DFT results

crystal  symmetry  case  method  remark  result
monoclinic HfO2  P21/c  B on Hf's site, charge 0, spin 1/2, about C1 symmetry, nucleus: O with 3 Hf at 2.11 to 2.23 Å and 1 O at 2.19 Å, with the most spin  HSE06  -  a_iso(¹⁷O) -38.5 MHz; uniaxial hyperfine constant b of the oxygen-17 nucleus (A∥ = a + 2b) -104 MHz; electric quadrupole interaction constant eQV_zz/h of O-17 -10.8 MHz; η_EFG 0.09; site spin magnetisation (Voronoi-cell integration) 0.663 electrons; local s-channel spin population (PAW-sphere projection) 0.010 electrons
quartz (silicon dioxide)  P3₂21, no. 154  Si interstitial, charge +1, spin 1/2, about C1 symmetry, nucleus: O with 2 Si at 1.59 to 1.60 Å, part of the defect, 3.18 Å from the atom with the most spin  r2SCAN on HSE06 geometries  the state is in doubt; in a test radical the isotropic part was over 25% off the all-electron value  a_iso(¹⁷O) -6.55 MHz; uniaxial hyperfine constant b of the oxygen-17 nucleus (A∥ = a + 2b) -2.73 MHz
InGaZnO₄ (indium gallium zinc oxide)  P2/m, no. 10  O interstitial, Ga and Zn ordered in rows, charge +1, spin 1/2, about Cs symmetry, nucleus: O with 1 Zn at 2.00 Å and 3 In at 2.15 to 2.18 Å, 3.8 Å from the atom with the most spin, mean of 2 alike  HSE06  the state is in doubt  a_iso(¹⁷O) -5.04 MHz; uniaxial hyperfine constant b of the oxygen-17 nucleus (A∥ = a + 2b) -4.64 MHz; electric quadrupole interaction constant eQV_zz/h of O-17 0.92 MHz; η_EFG 0.63; site spin magnetisation (Voronoi-cell integration) 0.026 electrons; local s-channel spin population (PAW-sphere projection) 0.001 electrons
bixbyite indium sesquioxide  Ia3̄, no. 206  Si–N defect pair (Si_In–N_O), charge +3, spin 1/2, on the In site with 6 O at a mean 2.19 Å, about C1 symmetry, nucleus: O with 1 N at 1.36 Å and 2 In at 2.31 to 2.35 Å, 1.36 Å from the atom with the most spin  r2SCAN on HSE06 geometries  in a test radical the isotropic part was over 25% off the all-electron value  a_iso(¹⁷O) -35.8 MHz; uniaxial hyperfine constant b of the oxygen-17 nucleus (A∥ = a + 2b) -34.7 MHz
C-type yttrium(III) oxide  -  O interstitial, charge +1, spin 1/2, about C1 symmetry, nucleus: O with 4 Y at 2.22 to 2.33 Å, 2.94 Å from the atom with the most spin  HSE06  -  a_iso(¹⁷O) -3.49 MHz; uniaxial hyperfine constant b of the oxygen-17 nucleus (A∥ = a + 2b) -3.45 MHz; electric quadrupole interaction constant eQV_zz/h of O-17 -0.94 MHz; η_EFG 0.35; site spin magnetisation (Voronoi-cell integration) 0.018 electrons; local s-channel spin population (PAW-sphere projection) 0.001 electrons
alpha-Al2O3  R-3c  La on Al's site, charge +1, spin 1/2, about C1 symmetry, nucleus: O with 3 Al at 1.86 to 1.95 Å, 1 O at 2.08 Å and 1 La at 2.22 Å, 2.08 Å from the atom with the most spin  PBEsol on HSE06 geometries  -  a_iso(¹⁷O) -47.6 MHz; uniaxial hyperfine constant b of the oxygen-17 nucleus (A∥ = a + 2b) -53.3 MHz; electric quadrupole interaction constant eQV_zz/h of O-17 -3.99 MHz; site spin magnetisation (Voronoi-cell integration) 0.319 electrons
monoclinic zirconium oxide  -  Fe on the Zr site, charge +1, spin 5/2, about C1 symmetry, nucleus: O with 1 Fe at 2.22 Å and 2 Zr at 2.25 to 2.28 Å, 2.22 Å from the atom with the most spin  r2SCAN on HSE06 geometries  in a test radical the isotropic part was over 25% off the all-electron value  a_iso(¹⁷O) -29.5 MHz; uniaxial hyperfine constant b of the oxygen-17 nucleus (A∥ = a + 2b) -22.5 MHz
zircon-type hafnium orthosilicate  -  Al on the Si site, charge 0, spin 1/2, about Cs symmetry, nucleus: O with 1 Si at 1.63 Å and 2 Hf at 2.11 to 2.30 Å, 2.79 Å from the atom with the most spin, mean of 2 alike  DD-PBE0 on HSE06 geometries  a lower, rearranged state exists  a_iso(¹⁷O) -4.75 MHz; uniaxial hyperfine constant b of the oxygen-17 nucleus (A∥ = a + 2b) -5.05 MHz; electric quadrupole interaction constant eQV_zz/h of O-17 2.94 MHz; site spin magnetisation (Voronoi-cell integration) 0.026 electrons
wurtzite ZnO  P63mc  Pt on Zn's site, charge +2, spin 1, about C3v symmetry, nucleus: O with 4 Zn at 1.94 to 1.98 Å, 4.97 Å from the atom with the most spin, mean of 6 alike  PBEsol on HSE06 geometries  the ground state is unsure  a_iso(¹⁷O) -1.65 MHz; uniaxial hyperfine constant b of the oxygen-17 nucleus (A∥ = a + 2b) -1.20 MHz; electric quadrupole interaction constant eQV_zz/h of O-17 -0.40 MHz; site spin magnetisation (Voronoi-cell integration) 0.014 electrons
MgO  Fm-3m  N on O's site, charge +1, spin 1, about D3d symmetry, nucleus: O with 6 Mg at 2.08 to 2.11 Å, 2.98 Å from the atom with the most spin, mean of 6 alike  HSE06  -  a_iso(¹⁷O) 0.09 MHz; uniaxial hyperfine constant b of the oxygen-17 nucleus (A∥ = a + 2b) -1.31 MHz; electric quadrupole interaction constant eQV_zz/h of O-17 0.22 MHz; η_EFG 0.57; site spin magnetisation (Voronoi-cell integration) 0.011 electrons; PAW-sphere p spin population of the atom 0.010 electrons
β-gallia  C2/m, no. 12  C on the O site, charge +1, spin 1/2, on the O site with 3 Ga at a mean 1.87 Å, about Cs symmetry, nucleus: O with 4 Ga at 1.91 to 2.07 Å, 2.73 Å from the atom with the most spin, mean of 2 alike  HSE06  this charge is never the stable one  a_iso(¹⁷O) -8.61 MHz; uniaxial hyperfine constant b of the oxygen-17 nucleus (A∥ = a + 2b) -4.84 MHz; electric quadrupole interaction constant eQV_zz/h of O-17 -1.78 MHz; η_EFG 0.30; site spin magnetisation (Voronoi-cell integration) 0.027 electrons; local s-channel spin population (PAW-sphere projection) 0.001 electrons